DFT results

Calculations on a pair made of a C-for-N substitution and a P-for-Si substitution (C_N–P_Si) in Si2N2O (Cmc2_1) (charge 0, atom: N with 1 P at 1.67 Å and 2 Si at 1.74 to 1.77 Å, 1.7 Å from the defect) with r2SCAN yield a net Bader charge on N in the ground state of -2.24 e and a Bader charge difference Δq of N (defective minus pristine crystal) of 0.07 e.
Calculations on the band of the Si-H stretch of SiH bonded to Ge and two Si (one mode per cell) at the reacting site before the step H* + Cl* → HCl(g) (at the two atoms of one dimer (Si-H and Ge-Cl)) on otherwise clean Si(001)-(2×1) surface (supercell cross-section 2.4 nm²) with rev-vdW-DF2 (remark: not checked against measurements) yield an IIR per cell (E ⊥ surface) of 10 km/mol.
With rev-vdW-DF2//r2SCAN+rVV10, we obtain for the reaction Al(dmae)2* + F* → Al vacancy + AlF(dmae)2(g) (dmae = 2-dimethylaminoethoxide) at a top Al atom (originally bonded to 6 F) on α-AlF3(01-12) at its sixfold site (1.92 nm² cell) (remark: not checked against measurements; crowded by its periodic images) an energy change on desorption of the etch product of 4.81 eV.
With ωB97M(2)//PBE0-D3(BJ), we obtain for the gas-phase reaction Al(EtCp)(CH3)2 → Al(cyclo[C(CH2)CHCHCHCH])(CH3)2 + CH3 (remark: not checked against measurements) a ΔrH(298 K) of 322.3 kJ mol⁻¹.
With r2SCAN+rVV10, we obtain for in-plane O_Te + V_Te pair in a suspended 2H-MoTe2 monolayer (remark: not checked against measurements) an E_f(q = 0), O2 gas and solid Te references of 0.67 eV.
Calculations on scission of SiHI3* into SiHI2* and I* on Si-terminated MnP-type RhSi(011) (cell axes ordered b < a < c) with r2SCAN+rVV10//rev-vdW-DF2 (remark: not checked against measurements) yield a ΔEr (each adsorbed species calculated separately) of -1.89 eV.
Calculations on magnesium and zirconium co-doped zinc blende AlN, 12.5 at.% Mg and 12.5 at.% Zr on the cation sublattice (zero stress, one Al36Mg6Zr6N48 special quasirandom structure (SQS)) with HSE06 on r2SCAN+rVV10 geometries (remark: not checked against measurements) yield a valence-band maximum relative to that of the wurtzite phase, aligned at the anions of -0.35 eV and a conduction band minimum relative to that of the wurtzite phase, anion-aligned of -0.14 eV.
With r2SCAN, we obtain for a Zn atom (bonded to 4 O; 2.55 Å from the defect) at interstitial H (charge +1; as a hydroxyl; nearest metals Zn at 2.3 Å, Ga at 2.5 Å, Zn at 2.5 Å, In at 2.6 Å and Zn at 2.9 Å) in a-InGaZnO (In:Ga:Zn = 1:1:4) (remark: such values missed their lab check; a learned potential made the glass; includes a lasting rearrangement of the glass) a C_Q(⁶⁷Zn) of 23.0 MHz and a quadrupole asymmetry parameter η of 0.77.
Calculations on a suspended 3-cation-layer-thick TiO2 membrane cut parallel to the (101) plane of anatase (I41/amd) (zero adsorbate coverage) with one-shot HSE06 on r2SCAN+rVV10 orbitals and geometries (remark: not checked against measurements; one-shot gaps come out too wide in this compound; the k-mesh can miss a band edge) yield an EA (bulk band edge, mean of both faces) of 4.40 eV.
Calculations on an O atom (neighbours In at 2.14 Å (which has 5 O), In at 2.15 Å (6 O), In at 2.18 Å (6 O), Ga at 2.28 Å (5 O)) in amorphous In-Ga-Zn oxide (In:Ga:Zn = 2:1:2) (defect-free, quenched sample 4, 1 eV broadening, energy scale calibrated to ZnO's measured peak) with r2SCAN with half a core hole (remark: such values missed their lab check; a learned potential made the glass) yield an O K-edge absorption threshold (taken at a cross-section of 0.25 Mb) of 531.58 eV, an O K-edge absorption centroid position in the 528–548 eV window of 538.17 eV, a position of the 1st of 4 absorption peaks at the O K edge of 534.0 eV, an absorption peak position E_peak at the O K edge (peak 2 of 4) of 535.7 eV, an O K-edge XAS peak energy E_peak (3rd of 4) of 539.2 eV and an energy of the 4th of 4 peaks in the oxygen K-edge X-ray absorption spectrum of 545.7 eV.
Calculations on gaseous ZrHF2⁻ (singlet, anion of: difluorohydridozirconium) with ωB97M-V//ωB97X-D3(BJ) yield a singlet–triplet electronic energy gap (ET − ES) of 0.15 eV.
Calculations on an O atom (of a hydroxyl; neighbours In at 2.13 Å (which has 6 O), In at 2.42 Å (5 O), In at 2.50 Å (6 O), In at 2.62 Å (5 O); H at 1.014 Å; 1.01 Å from the defect) at interstitial H (charge -1; as a hydroxyl; nearest metals In at 2.5 Å, In at 2.6 Å, In at 2.6 Å, In at 2.7 Å and In at 3.0 Å) in amorphous In-Zn oxide (In:Zn = 5:1) with r2SCAN ΔSCF (remark: a learned potential made the glass; it may ionize in a larger cell; metals trap two of the electrons, and in HSE06 such forms are almost never as stable as charge +1; includes a lasting rearrangement of the glass; without the cell's charged background, about 0.2 eV higher per unit of positive charge) yield a ΔBE(O 1s) relative to the O mean in the defect-free film of 0.44 eV.